Task: estimate the vdW-DF-C09 result for Ba4Cl5P [#71].
Answer: hole conductivity effective mass (directional harmonic mean) 2.258 m_0

Q: What does DFT (PBEsol) give for AlGaMgSe2Te2 [#5]?
A: The hole conductivity effective mass (directional harmonic mean) is 0.328 m_0, the polycrystalline shear modulus in the Voigt-Reuss-Hill approximation is 17.16 GPa, the Hill-averaged Young's modulus is 43.83 GPa, the Poisson's ratio (Hill) is 0.277 and the aggregate compressional wave velocity VP is 3.522 km/s.

Q: What does HLE17 give for CdHg2Mg3Se6 [#12] (remark: doubtful)?
A: The hole conductivity effective mass (directional harmonic mean) is 1.000 m_0.

Q: What does DFT (PBEsol) give for ordered AlP0.5As0.5 [#160]?
A: The hole conductivity effective mass (directional harmonic mean) is 0.280 m_0, the polycrystalline shear modulus in the Voigt-Reuss-Hill approximation is 42.71 GPa, the Hill-averaged Young's modulus is 108.6 GPa, the elastic constant C11 is 144.5 GPa and the elastic constant C12 is 51.10 GPa.

Task: estimate the OFR2 result for Rb2SnTe4Zn [#121].
Answer: hole conductivity effective mass (directional harmonic mean) 0.710 m_0

Q: What does r2SCAN meta-GGA give for In5GaP6 [P-4m2]?
A: The hole conductivity effective mass (directional harmonic mean) is 0.183 m_0.

Task: estimate the DFT (PBEsol) result for ordered MgS0.8Se0.2 [#139].
Answer: hole conductivity effective mass (directional harmonic mean) 0.462 m_0

Task: estimate the DFT (PBEsol) result for CaPdSb2O6 [R3] (remark: doubtful).
Answer: hole conductivity effective mass (directional harmonic mean) 3.864 m_0

Task: estimate the mBEEF result for Br2Cl4Cs2Te [#139].
Answer: hole conductivity effective mass (directional harmonic mean) 1.729 m_0

Task: estimate the vdW-DF-C09 result for CuMgNaSe4Sn [#82].
Answer: hole conductivity effective mass (directional harmonic mean) 0.412 m_0

Task: estimate the r2SCAN meta-GGA result for Br3Cl2Cs2ITh [#42].
Answer: hole conductivity effective mass (directional harmonic mean) 1.133 m_0 and frequency of the highest optical mode at Γ in the computed cell 272.6 cm^-1

Q: What does DFT (PBEsol) give for Br2GaI [#194]?
A: The hole conductivity effective mass (directional harmonic mean) is 1.031 m_0, the elastic constant C11 is 10.16 GPa, the elastic constant C12 is 7.93 GPa, the elastic constant C13 is 19.03 GPa and the elastic constant C33 is 51.47 GPa.

Task: estimate the r2SCAN meta-GGA result for MnGeF6 [P-1] (remark: doubtful).
Answer: hole conductivity effective mass (directional harmonic mean) 4.740 m_0

Task: estimate the DFT (PBEsol) result for CdMgS4Zn2 [#121].
Answer: hole conductivity effective mass (directional harmonic mean) 0.427 m_0, polycrystalline shear modulus in the Voigt-Reuss-Hill approximation 24.24 GPa, Hill-averaged Young's modulus 65.01 GPa, elastic constant C11 85.12 GPa and elastic constant C12 58.18 GPa

Q: What does r2SCAN meta-GGA give for CdO2Rb2 [#72] (remark: doubtful)?
A: The hole conductivity effective mass (directional harmonic mean) is 2.996 m_0.

Task: estimate the r2SCAN meta-GGA result for CsHgLiTe2 [#67] (remark: doubtful).
Answer: hole conductivity effective mass (directional harmonic mean) 1.335 m_0

Task: estimate the DFT-LDA result for BiIn2S2Sb [#8].
Answer: hole conductivity effective mass (directional harmonic mean) 0.482 m_0

Q: What does GFN1-xTB (tight binding) give for C4Si3Ti [#160]?
A: The hole conductivity effective mass (directional harmonic mean) is 1.168 m_0.

Task: estimate the r2SCAN meta-GGA result for Br3ClCs2InK [#6] (remark: doubtful).
Answer: hole conductivity effective mass (directional harmonic mean) 1.385 m_0

Q: What does WC give for Cl6K2S [#225]?
A: The hole conductivity effective mass (directional harmonic mean) is 1.913 m_0.

Q: What does optB86b-vdW give for BeCdSSe [#156]?
A: The hole conductivity effective mass (directional harmonic mean) is 0.480 m_0.

Task: estimate the TASK result for In2Mg2Se3Te2 [#164].
Answer: hole conductivity effective mass (directional harmonic mean) 0.465 m_0

Q: What does WC give for BeS4Zn3 [#215]?
A: The hole conductivity effective mass (directional harmonic mean) is 0.447 m_0.

Q: What does HSE06 hybrid DFT give for BaAlGaO4 [P1] (remark: doubtful)?
A: The hole conductivity effective mass (directional harmonic mean) is 4.636 m_0.

Task: estimate the HSE12+SOC result for Ge2S3SbScSe2 [#8] (remark: doubtful).
Answer: hole conductivity effective mass (directional harmonic mean) 0.199 m_0

Q: What does DFT (PBEsol) give for Ag2K3RbSb2 [#6]?
A: The hole conductivity effective mass (directional harmonic mean) is 1.600 m_0, the polycrystalline shear modulus in the Voigt-Reuss-Hill approximation is 9.24 GPa, the Hill-averaged Young's modulus is 23.83 GPa, the frequency of the highest optical mode at Γ in the computed cell is 195.8 cm^-1, the ΔH_mix relative to Rb2AgSb (Cmcm) and K2AgSb (Cmcm) is 2.539 meV/atom and the Poisson's ratio (Hill) is 0.289.

Q: What does r2SCAN+D3(BJ) give for AsCa2Na2P [#115] (remark: doubtful)?
A: The hole conductivity effective mass (directional harmonic mean) is 2.414 m_0.

Q: What does r2SCAN-L give for Pb4Mg2S3Se3 [C2/m] (remark: doubtful)?
A: The hole conductivity effective mass (directional harmonic mean) is 0.282 m_0.

Task: estimate the GLLB-SC result for Be2PN3 [Cmc21].
Answer: hole conductivity effective mass (directional harmonic mean) 1.023 m_0

Q: What does SOGGA give for BaN2Ti [#122]?
A: The hole conductivity effective mass (directional harmonic mean) is 0.688 m_0.

Task: estimate the r2SCAN meta-GGA result for Ga3InP2Sb2 [#5].
Answer: hole conductivity effective mass (directional harmonic mean) 0.132 m_0, frequency of the highest optical mode at Γ in the computed cell 349.5 cm^-1 and ΔH_mix relative to In2PSb (I-42d) and Ga2PSb (I-42d) 11.73 meV/atom

Q: What does DFT-LDA give for Mg2N2Zn [#12] (remark: doubtful)?
A: The hole conductivity effective mass (directional harmonic mean) is 0.383 m_0.